First-principles data

At the r²SCAN level, Ni4Ga3Ge (R3) shows a crystallographic density D$_{x}$ of 8.73 g/cm3, an atomisation energy per atom of 4.23 eV per atom and a Fermi-level density of states of 0.243 per eV per atom. Experimentally, Cs2TeI6 (Fm-3m) has a density of 4.83 g/cm³ (K2PtCl6 type, calculated from X-ray cell, X-ray powder diffraction). According to r2SCAN+rVV10, cesium tellurium iodide (Cs$_{2}$TeI$_{6}$) (Fm-3m) has a crystallographic density D$_{x}$ of 4.81 g/cm3, an energy relative to competing phases of -81 meV per atom and an atomisation energy per atom of 2.37 eV per atom. In experiments on K2MoO4 (C2/m), the density is 3.105 g/cm³ (monoclinic, X-ray powder diffraction). At the r²SCAN level, K2MoO4 (C2/m) shows a crystallographic density D$_{x}$ of 3.12 g/cm3 and an atomisation energy per atom of 4.95 eV per atom. At the r2SCAN+rVV10 level, CdP$_{2}$H$_{6}$I$_{2}$ (Imma) shows a crystallographic density D$_{x}$ of 3.34 g/cm3, an energy relative to competing phases of -19 meV per atom and an atomisation energy per atom of 2.54 eV per atom. According to r2SCAN+rVV10, K$_{2}$YbI$_{2}$Br$_{2}$ (Pbam) (no spin) has a crystallographic density D$_{x}$ of 4.13 g/cm3 and an atomisation energy per atom of 3.29 eV per atom. When RbLuO2 (R-3m) is measured, the density is 7.6 g/cm³. At the r²SCAN level, RbLuO2 (R-3m) shows a crystallographic density D$_{x}$ of 7.42 g/cm3, an energy relative to competing phases of -104 meV per atom and an atomisation energy per atom of 5.60 eV per atom. At the r²SCAN level, aluminum antimonate (AlSbO$_{4}$) (P-42$_{1}$m) shows a crystallographic density D$_{x}$ of 5.76 g/cm3, an energy relative to competing phases of -106 meV per atom and an atomisation energy per atom of 5.23 eV per atom. According to r²SCAN, La$_{2}$Ir$_{3}$Al$_{3}$ (P4/nmm) has a crystallographic density D$_{x}$ of 9.79 g/cm3, an energy relative to competing phases of 9 meV per atom, an atomisation energy per atom of 5.93 eV per atom and a Fermi-level density of states of 0.62 per eV per atom.